Computed values

orthorhombic LaNi₄Si (Cmmm, orthorhombic), (041) surface plane, no spin
functional: r2SCAN
surface energy: 1.6 J/m2

ZrNb2S7 (P21/m), (001) surface
functional: r²SCAN+rVV10
surface energy: 0.2 J/m2

LaSi2 (P6/mmm), (10-11) surface
functional: r²SCAN+rVV10
surface energy: 0.9 J/m2

tetragonal ordered In₀.₇₅Al₀.₂₅N (I-42m, tetragonal), (112) surface plane
functional: r²SCAN+rVV10
remark: may be polar
surface energy: 2.6 J/m2

monoclinic cupric oxide, (111) surface plane
functional: r²SCAN+U+rVV10
surface energy: 1.3 J/m2

tetragonal Ba₂Nb₇O₈S₂ (I4/mmm, tetragonal), (001) surface plane
functional: r2SCAN
surface energy: 0.3 J/m2

monoclinic W₃TeS₅ (C2/m, monoclinic), (001) surface plane
functional: r2SCAN
surface energy: 0.0 J/m2

hexagonal LiBaP (P6₃/mmc, hexagonal), (10-11) surface plane
functional: r2SCAN
surface energy: 0.6 J/m2

orthorhombic Ba₃NiZn₂ (Cmcm, orthorhombic), (010) surface plane, no spin
functional: r2SCAN
surface energy: 0.2 J/m2

Rb2PdTe2 (Immm), (110) surface
functional: r²SCAN+rVV10
surface energy: 0.3 J/m2

CsTbS2 (P63/mmc), (10-10) surface
functional: r²SCAN+rVV10
surface energy: 0.6 J/m2

orthorhombic HfNiCu₂ (Pmmn, orthorhombic), (100) surface plane, no spin
functional: r2SCAN
surface energy: 2.0 J/m2

OI-titanium dioxide (Pbca, orthorhombic), (111) surface plane
functional: r2SCAN
surface energy: 0.9 J/m2
measured: TiO2 (brookite, Pbca): mean surface energy = 1 J/m² (calorimetry)

cubic LiNiIn₂ (Fm-3m, cubic), (110) surface plane, no spin
functional: r²SCAN+rVV10
surface energy: 1.0 J/m2

orthorhombic Ni₂Mn₂Th₅N₉ (Immm, orthorhombic), (001) surface plane
functional: r²SCAN+rVV10
surface energy: 1.6 J/m2

tetragonal Sc₄Ru₂ZnGa (P4/mmm, tetragonal), (113) surface plane
functional: r2SCAN
surface energy: 1.7 J/m2